Simulation summary

Compound  System  Functional  Remark  Molecular adsorption energy (negative if bound) [eV]
pristine (100) surface of TiN  dicarbonyl(methylcyclopentadienyl)(nitrosyl)molybdenum adsorbed on a full inhibitor layer of aniline (bound by aniline → C6H6N* + ½ H2; 4.5 per nm²), surface cell area 1.78 nm²  r²SCAN+rVV10  not checked against measurements; its electronic state is in doubt  -0.52
amorphous SiO2 with 4.1 OH per nm²  MoO2Cl2 adsorbed on a full inhibitor layer of phenol (bound by phenol + OH* → C6H5O* + H2O; 4.1 per nm²), less one molecule per cell,, 1.45 nm² cell  HSE06-D3(BJ)//r²SCAN+rVV10  not checked against measurements; one patch of a glass that a learned potential made; the slab has a lower form  -0.66